{"compound": "film of monoclinic V2O5(001) on monoclinic HgCdO2(100)", "method": "r²SCAN+rVV10", "work of separation W_sep [J/m²]": 0.55, "shortest interatomic distance across the interface [Å]": 2.41, "dipole potential step across the interface [eV]": 1.45}
{"compound": "Fm-3m NbN(100) on F-43m AlAs(110)", "method": "r²SCAN+rVV10", "remark": "this method failed a lab check: work of separation", "work of separation W_sep [J/m²]": 0.95}
{"compound": "Ru(0001) on a HfSiO4(101) (zircon structure) substrate", "method": "r²SCAN+rVV10", "remark": "this method failed a lab check: a work of adhesion's change between two substrates", "work of separation W_sep [J/m²]": 1.39, "W_adh (upper limit 2 × metal surface energy) [J/m²]": 1.39, "Young's contact angle [deg]": 125}
{"compound": "film of cubic Na(100) on cubic MgO(100)", "method": "r²SCAN+rVV10", "remark": "this method failed a lab check: work of separation", "work of separation W_sep [J/m²]": 0.34}
{"compound": "film of tetragonal CdSnAs2(110) on cubic FeSi(110)", "method": "r²SCAN+rVV10", "work of separation W_sep [J/m²]": 2.15, "shortest interatomic distance across the interface [Å]": 2.37, "dipole potential step across the interface [eV]": -0.81}
{"compound": "film of monoclinic Ta6S(100) on cubic HfO2(110)", "method": "r²SCAN+rVV10", "remark": "this method failed a lab check: work of separation", "work of separation W_sep [J/m²]": 2.15}
{"compound": "film of orthorhombic Ti3B4(001) on cubic TiN(100)", "method": "r²SCAN+rVV10", "work of separation W_sep [J/m²]": 1.93, "shortest interatomic distance across the interface [Å]": 2.19, "V_CPD [eV]": 1.01}
{"compound": "P-4m2 InGaSb2(100) [zincblende (110)] on Imma Zn2SnO4(100) [spinel (110)]", "method": "r²SCAN+rVV10", "work of separation W_sep [J/m²]": 1.22, "shortest interatomic distance across the interface [Å]": 2.11, "dipole potential step across the interface [eV]": -0.91}
{"compound": "Sn(100) on BaO-ended BaTiO3(001) (cubic perovskite structure)", "method": "r²SCAN+rVV10", "remark": "the interface didn't stay intact; this method failed a lab check: a work of adhesion's change between two substrates", "work of separation W_sep [J/m²]": 0.61, "W_adh (upper limit 2 × metal surface energy) [J/m²]": 0.61, "Young's contact angle [deg]": 88}
{"compound": "film of orthorhombic WTe2(001) on tetragonal GdVO4(100)", "method": "r²SCAN+rVV10", "remark": "this method failed a lab check: work of separation", "work of separation W_sep [J/m²]": 0.39}
{"compound": "film of cubic Ag(100) on tetragonal ZnGa2Te4(100)", "method": "r²SCAN+rVV10", "remark": "this method failed a lab check: work of separation", "work of separation W_sep [J/m²]": 0.82}
{"compound": "Fm-3m Al(100) on P6/mmm LaZn5(10-10)", "method": "r²SCAN+rVV10", "work of separation W_sep [J/m²]": 2.36, "shortest interatomic distance across the interface [Å]": 2.45, "V_CPD [eV]": 0.21}
{"compound": "Pnma TiSi(001) on R-3m CsICl2(01-12)", "method": "r²SCAN+rVV10", "remark": "this method failed a lab check: work of separation", "work of separation W_sep [J/m²]": 1.63}
{"compound": "In(101) on WB(110) (α-MoB structure)", "method": "r²SCAN+rVV10", "work of separation W_sep [J/m²]": 1.86, "W_adh (upper limit 2 × metal surface energy) [J/m²]": 1.03, "Young's contact angle [deg]": 0, "interface spacing [Å]": 2.05}
{"compound": "film of tetragonal CoPt(100) on orthorhombic GeSe(001)", "method": "r²SCAN+rVV10", "remark": "this method failed a lab check: work of separation", "work of separation W_sep [J/m²]": 1.77}
{"compound": "film of monoclinic Pt3Si(11-1) on trigonal HfS2(0001)", "method": "r²SCAN+rVV10", "remark": "this method failed a lab check: work of separation", "work of separation W_sep [J/m²]": 0.83}
{"compound": "Pbcn W2C(101) on Pnma ZrGe(001)", "method": "r²SCAN+rVV10", "work of separation W_sep [J/m²]": 3.66, "shortest interatomic distance across the interface [Å]": 2.35, "V_CPD [eV]": 0.40}
{"compound": "film of rhombohedral Ni3Se2(10-11) on orthorhombic PtSi(100)", "method": "r²SCAN+rVV10", "work of separation W_sep [J/m²]": 1.60, "shortest interatomic distance across the interface [Å]": 2.17, "V_CPD [eV]": -0.56}
{"compound": "film of TaN(10-11) (P-6m2) on orthorhombic MoP2(111)", "method": "r²SCAN+rVV10", "work of separation W_sep [J/m²]": 4.07, "shortest interatomic distance across the interface [Å]": 2.49, "V_CPD [eV]": -0.65}
{"compound": "Fe(110) on a Pt2Si(101) (ThH2 structure) substrate", "method": "r²SCAN+rVV10", "work of separation W_sep [J/m²]": 3.62, "W_adh (upper limit 2 × metal surface energy) [J/m²]": 3.62, "Young's contact angle [deg]": 74, "interface spacing [Å]": 2.07}
{"compound": "Be(0001) on Al2O3(0001) (corundum structure)", "method": "r²SCAN+rVV10", "remark": "this method failed its lab check", "work of separation W_sep [J/m²]": 1.07, "W_adh (upper limit 2 × metal surface energy) [J/m²]": 1.07, "Young's contact angle [deg]": 118}
{"compound": "film of cubic Sr3BiN(110) on cubic MgIn2S4(100)", "method": "r²SCAN+rVV10", "work of separation W_sep [J/m²]": 1.29, "shortest interatomic distance across the interface [Å]": 2.18, "dipole potential step across the interface [eV]": -3.46}
{"compound": "film of tetragonal Ir3Si(001) on cubic BaSe(100)", "method": "r²SCAN+rVV10", "remark": "this method failed a lab check: work of separation", "work of separation W_sep [J/m²]": 1.59}
{"compound": "F-43m AlP(110) on P3121 GeO2(10-10)", "method": "r²SCAN+rVV10", "work of separation W_sep [J/m²]": 2.31, "shortest interatomic distance across the interface [Å]": 1.69, "dipole potential step across the interface [eV]": -1.30}
{"compound": "film of orthorhombic FeAl6(100) on tetragonal AgInS2(101)", "method": "r²SCAN+rVV10", "remark": "this method failed a lab check: work of separation", "work of separation W_sep [J/m²]": 1.40}
{"compound": "film of tetragonal FePt(101) on orthorhombic Si2N2O(110)", "method": "r²SCAN+rVV10", "remark": "this method failed a lab check: work of separation", "work of separation W_sep [J/m²]": 2.13}
{"compound": "In(101) on Si2N2O(110) (sinoite structure)", "method": "r²SCAN+rVV10", "remark": "this method failed its lab check", "work of separation W_sep [J/m²]": 1.10, "W_adh (upper limit 2 × metal surface energy) [J/m²]": 1.03, "Young's contact angle [deg]": 0}
{"compound": "film of cubic NbN(100) on cubic PdAs2(100)", "method": "r²SCAN+rVV10", "work of separation W_sep [J/m²]": 1.74, "shortest interatomic distance across the interface [Å]": 2.67, "V_CPD [eV]": -1.94}
{"compound": "film of TiSi2(010) (Cmcm) on cubic Ge(100)", "method": "r²SCAN+rVV10", "remark": "this method failed a lab check: work of separation", "work of separation W_sep [J/m²]": 1.98}
{"compound": "film of triclinic Mg2V2O7(001) on cubic PbSe(110)", "method": "r²SCAN+rVV10", "work of separation W_sep [J/m²]": 0.36, "shortest interatomic distance across the interface [Å]": 2.62, "dipole potential step across the interface [eV]": 0.08}
{"compound": "film of cubic Al(100) on orthorhombic CaTiO3(010)", "method": "r²SCAN+rVV10", "remark": "this method failed a lab check: work of separation", "work of separation W_sep [J/m²]": 1.51}
{"compound": "film of cubic Ta(110) on hexagonal SrCuAs(11-20)", "method": "r²SCAN+rVV10", "remark": "this method failed a lab check: work of separation", "work of separation W_sep [J/m²]": 2.50}